## the third transition state in the aqueous cleavage of the Si-O bond of Si(OSiH3)3-OSiH3 (a cluster model of SiO2) by HF with H3PO4, 3 further explicit waters, etchant at 1 mol/L, its parts already together, associative path; at this point: Si-O breaks
ωB97M-V/SMD//B3LYP-D4 results
bond order (Wiberg) of the Si–O linkage to the departing fragment: 0.17
charge of the central Si in Knizia's intrinsic atomic orbital scheme: 1.94 e
IAO charge on the leaving O: -0.86 e

## first intermediate in the aqueous cleavage of the Si-O bond of SiF3-OAl(OH)3⁻ (a cluster model of a silicate of Al) by OH⁻, 3 further explicit waters, etchant at 1 mol/L, associative path; at this point: adduct
ωB97M-V/SMD//B3LYP-D4 results
remark: continuum solvation is poor at so high a charge
bond order (Wiberg) of the Si–O linkage to the departing fragment: 0.82
charge of the central Si in Knizia's intrinsic atomic orbital scheme: 2.01 e
IAO charge on the leaving O: -1.09 e

## the second intermediate in the aqueous cleavage of the Si-O bond of Si(OH)3-OH by H3PO4, 2 further explicit waters, etchant at 1 mol/L, associative path; at this point: adduct
ωB97M-V/SMD//B3LYP-D4 results
bond order (Wiberg) of the Si–O linkage to the departing fragment: 0.31
charge of the central Si in Knizia's intrinsic atomic orbital scheme: 1.90 e
IAO charge on the leaving O: -0.70 e

## the seventh intermediate in the aqueous cleavage of the Si-O bond of Si(NH2)2(OH)-OSiH3 (a cluster model of silicon oxynitride) by H3PO4 with H3O⁺, 3 further explicit waters, etchant at 1 mol/L, its parts already together, associative path; at this point: adduct
ωB97M-V/SMD//B3LYP-D4 results
bond order (Wiberg) of the Si–O linkage to the departing fragment: 0.41
charge of the central Si in Knizia's intrinsic atomic orbital scheme: 1.80 e
IAO charge on the leaving O: -0.83 e

## second intermediate formed when HF with H3O⁺ cleaves the Si-O bond of Si(OSiH3)2F-OSiH3 (cluster model of SiO2) in water, 3 further explicit waters, etchant at 1 mol/L, its parts already together, associative path; at this point: adduct
ωB97M-V/SMD//B3LYP-D4 results
bond order (Wiberg) of the Si–O linkage to the departing fragment: 0.73
IAO charge on the leaving O: -1.01 e

## the third transition state in the aqueous cleavage of the Si-O bond of SiF3-OSiH3 (a cluster model of SiO2) by OH⁻, 2 further explicit waters, etchant at 1 mol/L, associative path; at this point: Si-O breaks and 2 H transfers
ωB97M-V/SMD//B3LYP-D4 results
bond order (Wiberg) of the Si–O linkage to the departing fragment: 0.43
charge of the central Si in Knizia's intrinsic atomic orbital scheme: 1.93 e
IAO charge on the leaving O: -0.94 e

## first TS in the Si-O bond-breaking reaction of H2PO4⁻(aq) with the SiO2 model cluster Si(OSiH3)(OH)F-OSiH3, 3 further explicit waters, etchant at 1 mol/L, associative path; at this point: Si-O forms
ωB97M-V/SMD//B3LYP-D4 results
bond order (Wiberg) of the Si–O linkage to the departing fragment: 0.72
charge of the central Si in Knizia's intrinsic atomic orbital scheme: 1.94 e
IAO charge on the leaving O: -1.01 e
Wiberg index for the partially formed Si-O bond: 0.20

## first reaction intermediate formed when HF breaks the Si-O bond of SiF3-OSi(OH)3 (a model cluster for SiO2) in water, 6 further explicit waters, etchant at 1 mol/L, associative path; at this point: adduct
ωB97M-V/SMD//B3LYP-D4 results
bond order (Wiberg) of the Si–O linkage to the departing fragment: 0.69
charge of the central Si in Knizia's intrinsic atomic orbital scheme: 2.05 e
IAO charge on the leaving O: -1.03 e

## the third transition state in the aqueous cleavage of the Si-O bond of Si(CF3)(OH)2-OSiH3 (a cluster model of a low-k film or a silane's monolayer) by H3PO4, 3 further explicit waters, etchant at 1 mol/L, associative path; at this point: Si-O breaks
ωB97M-V/SMD//B3LYP-D4 results
bond order (Wiberg) of the Si–O linkage to the departing fragment: 0.21
charge of the central Si in Knizia's intrinsic atomic orbital scheme: 1.77 e
IAO charge on the leaving O: -0.87 e

## third transition state in the aqueous cleavage of the Si-O bond of Si(OH)2F-OH by F⁻ with NH4⁺, 3 further explicit waters, etchant at 1 mol/L, its parts already together, associative path; at this point: Si-O breaks and H transfer
ωB97M-V/SMD//B3LYP-D4 results
bond order (Wiberg) of the Si–O linkage to the departing fragment: 0.24
charge of the central Si in Knizia's intrinsic atomic orbital scheme: 1.99 e
IAO charge on the leaving O: -0.75 e

## the second transition state in the aqueous cleavage of the Si-O bond of Si(OH)2-O in the ring Si(OH)2O(SiH2O)3 (a cluster model of SiO2) by water (helped by NH3), 3 further explicit waters, etchant at 1 mol/L, associative path; at this point: Si-O breaks
ωB97M-V/SMD//B3LYP-D4 results
bond order (Wiberg) of the Si–O linkage to the departing fragment: 0.25
charge of the central Si in Knizia's intrinsic atomic orbital scheme: 1.88 e
IAO charge on the leaving O: -1.02 e

## first transition state in the aqueous cleavage of the Si-O bond of Si(C(CH3)3)(OH)2-OSiH3 (a cluster model of a low-k film or a silane's monolayer) by HF with H3O⁺, 3 further explicit waters, etchant at 1 mol/L, its parts already together, associative path; at this point: Si-F forms and 3 H transfers
ωB97M-V/SMD//B3LYP-D4 results
bond order (Wiberg) of the Si–O linkage to the departing fragment: 0.76
charge of the central Si in Knizia's intrinsic atomic orbital scheme: 1.78 e
IAO charge on the leaving O: -0.99 e
Wiberg index for the partially formed Si-F bond: 0.18

## third intermediate in the aqueous cleavage of the Si-O bond of Si(OSi(OH)3)F2-OSi(OH)3 (a cluster model of SiO2) by water (helped by H3PO4), 3 further explicit waters, etchant at 1 mol/L, associative path; at this point: adduct
ωB97M-V/SMD//B3LYP-D4 results
bond order (Wiberg) of the Si–O linkage to the departing fragment: 0.36
charge of the central Si in Knizia's intrinsic atomic orbital scheme: 2.00 e
IAO charge on the leaving O: -0.86 e

## second transition state in the aqueous cleavage of the Si-O bond of Si(C6H5)(OH)2-OSiH3 (a cluster model of a low-k film or a silane's monolayer) by water, 3 further explicit waters, in pure water, associative path; at this point: H transfer
ωB97M-V/SMD//B3LYP-D4 results
bond order (Wiberg) of the Si–O linkage to the departing fragment: 0.54
charge of the central Si in Knizia's intrinsic atomic orbital scheme: 1.78 e
IAO charge on the leaving O: -1.04 e

## the third transition state in the aqueous cleavage of the Si-O bond of Si(OH)F2-OSiH3 (a cluster model of SiO2) by OH⁻, 6 further explicit waters, etchant at 1 mol/L, associative path; at this point: Si-O breaks
ωB97M-V/SMD//B3LYP-D4 results
bond order (Wiberg) of the Si–O linkage to the departing fragment: 0.13
charge of the central Si in Knizia's intrinsic atomic orbital scheme: 2.01 e
IAO charge on the leaving O: -1.04 e

## TS1 for Si-O hydrolysis of Si(OSiH3)(OH)2-OSiH3 (SiO2 cluster model) in water, 1 further explicit water, in pure water, associative path; at this point: Si-O forms and 2 H transfers
ωB97M-V/SMD//B3LYP-D4 results
bond order (Wiberg) of the Si–O linkage to the departing fragment: 0.52
charge of the central Si in Knizia's intrinsic atomic orbital scheme: 1.87 e
IAO charge on the leaving O: -0.90 e
Wiberg index for the partially formed Si-O bond: 0.57

## intermediate in the aqueous cleavage of the Si-O bond of Si(OH)2-O in the ring Si(OH)2O(SiH2O)2 (a cluster model of strained SiO2) by H2PO4⁻, 3 further explicit waters, etchant at 1 mol/L, associative path; at this point: adduct
ωB97M-V/SMD//B3LYP-D4 results
bond order (Wiberg) of the Si–O linkage to the departing fragment: 0.66
charge of the central Si in Knizia's intrinsic atomic orbital scheme: 1.86 e
IAO charge on the leaving O: -1.02 e

## the first intermediate in the aqueous cleavage of the Si-O bond of SiF-O at a corner of the prism Si6O9, on the edge between its two triangles, whose other corners bear H (a cluster model of SiO2) by HF, 3 further explicit waters, etchant at 1 mol/L, associative path; at this point: adduct
ωB97M-V/SMD//B3LYP-D4 results
bond order (Wiberg) of the Si–O linkage to the departing fragment: 0.65
charge of the central Si in Knizia's intrinsic atomic orbital scheme: 1.96 e
IAO charge on the leaving O: -1.01 e